First-principles data

Within GGA-PBEsol, PtAgCu2 (I-4m2, No. 119) (remark: without LO-TO splitting) is found to have a highest zone-center phonon of 217 cm-1. Within revTPSS, LiPdGa2 (Fm-3m, No. 225) (on the lattice of LiPdAl2) is found to have a density of states within about 0.2 eV of the Fermi level of 0.209 states/eV per atom and a mean Fermi velocity of 11.10 10⁵ m/s.